DFT results

r²SCAN+rVV10 predicts that Rh$_{3}$Rb$_{2}$Se$_{4}$ in No. 69 has a Rb 4p PDOS per atom integrated over occupied states of 6.0, a Rb 4p-band center vs. VBM (occupied states) of -11.34 eV, a Rh 4d PDOS per atom integrated over occupied states of 8.1, a Rh 4d-band center vs. VBM (occupied states) of -2.24 eV, a Se 4p PDOS per atom integrated over occupied states of 4.5 and a Se 4p-band center vs. VBM (occupied states) of -3.41 eV.

r²SCAN+rVV10 predicts that Ba8As5S in I-4 has a S 3p PDOS per atom integrated over occupied states of 5.4 and a normalized first moment of the occupied S 3p projected density of states about E$_{F}$ of -2.36 eV.

DFT (r2SCAN) predicts that LiAlCr4S8 in F-43m has an Al 3p PDOS per atom integrated over occupied states of 1.5, a Cr 3d PDOS per atom integrated over occupied states of 4.7, a Cr 3d-band center vs. VBM (occupied states) of -1.84 eV, a S 3p PDOS per atom integrated over occupied states of 4.8 and a S 3p-band center vs. VBM (occupied states) of -2.71 eV.

r²SCAN+rVV10 predicts that TiSc$_{2}$Rb$_{2}$S$_{6}$ in No. 12 has a Rb 4p PDOS per atom integrated over occupied states of 6.0, a Rb 4p-band center vs. VBM (occupied states) of -10.72 eV, a Sc 3d PDOS per atom integrated over occupied states of 1.6, a Ti 3d PDOS per atom integrated over occupied states of 2.5, a S 3p PDOS per atom integrated over occupied states of 4.9 and a S 3p-band center vs. VBM (occupied states) of -2.18 eV.

DFT (r2SCAN) predicts that Ru5GaGe4 in P4/mmm has a Ge 4s PDOS per atom integrated over occupied states of 1.3, a normalized first moment of the occupied Ge 4s projected density of states about E$_{F}$ of -9.85 eV, a Ge 4p PDOS per atom integrated over occupied states of 2.5 and a normalized first moment of the occupied Ge 4p projected density of states about E$_{F}$ of -4.82 eV.

DFT (r2SCAN) predicts that Dy3GaS6 in Cmc21 has a Dy 5d PDOS per atom integrated over occupied states of 1.8, a Ga 4s PDOS per atom integrated over occupied states of 0.9, a Ga 4s-band center vs. VBM (occupied states) of -7.62 eV, a Ga 4p PDOS per atom integrated over occupied states of 1.7, a S 3p PDOS per atom integrated over occupied states of 4.7 and a S 3p-band center vs. VBM (occupied states) of -2.04 eV.

r²SCAN+rVV10 predicts that ScY$_{2}$Rb$_{3}$Te$_{6}$ in No. 12 has a Rb 4p PDOS per atom integrated over occupied states of 6.0, a Rb 4p-band center vs. VBM (occupied states) of -11.33 eV, an Y 4d PDOS per atom integrated over occupied states of 1.8, a Sc 3d PDOS per atom integrated over occupied states of 1.6, a Sc 3d-band center vs. VBM (occupied states) of -1.86 eV and a Te 5s PDOS per atom integrated over occupied states of 1.8.

DFT (r2SCAN) gives GaNi$_{4}$Ge in No. 26 a Ni 3d PDOS per atom integrated over occupied states of 8.9, a normalized first moment of the occupied Ni 3d projected density of states about E$_{F}$ of -1.99 eV, a Ga 4s PDOS per atom integrated over occupied states of 1.2, a normalized first moment of the occupied Ga 4s projected density of states about E$_{F}$ of -7.61 eV, a Ga 4p PDOS per atom integrated over occupied states of 2.5 and a normalized first moment of the occupied Ga 4p projected density of states about E$_{F}$ of -4.22 eV.

r²SCAN+rVV10 gives Au$_{2}$Cs$_{2}$Se$_{3}$ in No. 15 a Cs 5p PDOS per atom integrated over occupied states of 6.0, a Cs 5p-band center vs. VBM (occupied states) of -8.29 eV, an Au 5d PDOS per atom integrated over occupied states of 9.6, an Au 5d-band center vs. VBM (occupied states) of -3.16 eV, a Se 4p PDOS per atom integrated over occupied states of 4.6 and a Se 4p-band center vs. VBM (occupied states) of -2.25 eV.

DFT (r2SCAN) gives SnTa in No. 198 a Ta 5d PDOS per atom integrated over occupied states of 4.1, a normalized first moment of the occupied Ta 5d projected density of states about E$_{F}$ of -2.11 eV, a Sn 5s PDOS per atom integrated over occupied states of 1.3, a normalized first moment of the occupied Sn 5s projected density of states about E$_{F}$ of -7.96 eV, a Sn 5p PDOS per atom integrated over occupied states of 2.8 and a normalized first moment of the occupied Sn 5p projected density of states about E$_{F}$ of -3.40 eV.

r²SCAN+U predicts that BaPr2NiO5 in Immm has an O 2p PDOS per atom integrated over occupied states of 5.0 and an O 2p-band center vs. VBM (occupied states) of -2.07 eV.

r²SCAN+U gives FeLi$_{4}$Si$_{2}$O$_{7}$ in No. 9 a Fe 3d PDOS per atom integrated over occupied states of 6.2, a Fe 3d-band center vs. VBM (occupied states) of -3.38 eV, a Si 3p PDOS per atom integrated over occupied states of 0.9, a Si 3p-band center vs. VBM (occupied states) of -5.74 eV, an O 2p PDOS per atom integrated over occupied states of 5.2 and an O 2p-band center vs. VBM (occupied states) of -4.14 eV.

DFT (r2SCAN) gives Pt$_{2}$YCe in No. 38 a Pt 5d PDOS per atom integrated over occupied states of 8.9 and a normalized first moment of the occupied Pt 5d projected density of states about E$_{F}$ of -3.48 eV.

DFT (r2SCAN) gives NiCr11S16 in P-1 a Ni 3d PDOS per atom integrated over occupied states of 8.6, a normalized first moment of the occupied Ni 3d projected density of states about E$_{F}$ of -2.77 eV, a Cr 3d PDOS per atom integrated over occupied states of 4.7, a normalized first moment of the occupied Cr 3d projected density of states about E$_{F}$ of -3.04 eV, a S 3p PDOS per atom integrated over occupied states of 4.7 and a normalized first moment of the occupied S 3p projected density of states about E$_{F}$ of -4.29 eV.

r²SCAN+rVV10 gives C$_{16}$H$_{10}$Fe$_{2}$N$_{2}$O$_{5}$S in No. 2 a C 2p PDOS per atom integrated over occupied states of 2.6, a C 2p-band center vs. VBM (occupied states) of -5.70 eV, an O 2p PDOS per atom integrated over occupied states of 4.4, an O 2p-band center vs. VBM (occupied states) of -6.60 eV, a S 3p PDOS per atom integrated over occupied states of 4.2 and a S 3p-band center vs. VBM (occupied states) of -3.29 eV.

DFT (r2SCAN) predicts that Ga$_{3}$Au$_{4}$AgLa$_{2}$ in No. 115 has a La 5d PDOS per atom integrated over occupied states of 2.0, a normalized first moment of the occupied La 5d projected density of states about E$_{F}$ of -2.47 eV, a La 4f PDOS per atom integrated over occupied states of 0.2, a normalized first moment of the occupied La 4f projected density of states about E$_{F}$ of -1.85 eV, an Ag 4d PDOS per atom integrated over occupied states of 9.8 and a normalized first moment of the occupied Ag 4d projected density of states about E$_{F}$ of -4.90 eV.

DFT (r2SCAN) predicts that AgIn4 in I4/m has an Ag 4d PDOS per atom integrated over occupied states of 9.8, a normalized first moment of the occupied Ag 4d projected density of states about E$_{F}$ of -4.92 eV, an In 5s PDOS per atom integrated over occupied states of 1.3, a normalized first moment of the occupied In 5s projected density of states about E$_{F}$ of -4.76 eV, an In 5p PDOS per atom integrated over occupied states of 1.9 and a normalized first moment of the occupied In 5p projected density of states about E$_{F}$ of -3.68 eV.

r²SCAN+rVV10 predicts that C$_{17}$H$_{14}$ClIO$_{2}$S in No. 2 has a S 3p PDOS per atom integrated over occupied states of 2.8, a S 3p-band center vs. VBM (occupied states) of -5.15 eV, an I 5p PDOS per atom integrated over occupied states of 4.9, an I 5p-band center vs. VBM (occupied states) of -1.63 eV, a Cl 3p PDOS per atom integrated over occupied states of 5.1 and a Cl 3p-band center vs. VBM (occupied states) of -3.47 eV.

DFT (r2SCAN) gives Zn$_{2}$NiMg$_{2}$ in No. 72 a Ni 3d PDOS per atom integrated over occupied states of 9.1, a normalized first moment of the occupied Ni 3d projected density of states about E$_{F}$ of -1.87 eV, a Zn 3d PDOS per atom integrated over occupied states of 10 and a normalized first moment of the occupied Zn 3d projected density of states about E$_{F}$ of -7.63 eV.

DFT (r2SCAN) predicts that Fe$_{2}$BaAsP in No. 107 has a Ba 5p PDOS per atom integrated over occupied states of 6.0, a normalized first moment of the occupied Ba 5p projected density of states about E$_{F}$ of -14.00 eV, a Fe 3d PDOS per atom integrated over occupied states of 6.7, a normalized first moment of the occupied Fe 3d projected density of states about E$_{F}$ of -2.86 eV, an As 4s PDOS per atom integrated over occupied states of 1.7 and a normalized first moment of the occupied As 4s projected density of states about E$_{F}$ of -11.32 eV.

DFT (r2SCAN) gives Ga$_{4}$Nb$_{2}$Ca in No. 139 a Nb 4d PDOS per atom integrated over occupied states of 4.4, a normalized first moment of the occupied Nb 4d projected density of states about E$_{F}$ of -1.91 eV, a Ga 4s PDOS per atom integrated over occupied states of 1.1, a normalized first moment of the occupied Ga 4s projected density of states about E$_{F}$ of -6.68 eV, a Ga 4p PDOS per atom integrated over occupied states of 2.3 and a normalized first moment of the occupied Ga 4p projected density of states about E$_{F}$ of -2.86 eV.

r²SCAN+rVV10 gives MgBi$_{2}$F$_{12}$ in No. 2 a Bi 6s PDOS per atom integrated over occupied states of 0.9, a Bi 6s-band center vs. VBM (occupied states) of -7.75 eV, a Bi 6p PDOS per atom integrated over occupied states of 0.8, a Bi 6p-band center vs. VBM (occupied states) of -3.24 eV, a F 2p PDOS per atom integrated over occupied states of 5.6 and a F 2p-band center vs. VBM (occupied states) of -1.39 eV.

DFT (r2SCAN) predicts that Cu$_{2}$PdNi in No. 123 has a Ni 3d PDOS per atom integrated over occupied states of 8.9, a normalized first moment of the occupied Ni 3d projected density of states about E$_{F}$ of -1.61 eV, a Pd 4d PDOS per atom integrated over occupied states of 9.5, a normalized first moment of the occupied Pd 4d projected density of states about E$_{F}$ of -2.73 eV, a Cu 3d PDOS per atom integrated over occupied states of 9.7 and a normalized first moment of the occupied Cu 3d projected density of states about E$_{F}$ of -2.57 eV.

r²SCAN+U gives NpRaO$_{3}$ in No. 74 a Np 6d PDOS per atom integrated over occupied states of 1.6, a Np 6d-band center vs. VBM (occupied states) of -3.82 eV, a Np 5f PDOS per atom integrated over occupied states of 3.8, a Np 5f-band center vs. VBM (occupied states) of -0.86 eV, an O 2p PDOS per atom integrated over occupied states of 4.9 and an O 2p-band center vs. VBM (occupied states) of -2.98 eV.